crystal, method, volume [Å³/atom]
B8 BaO, DFT (PBEsol), 19.9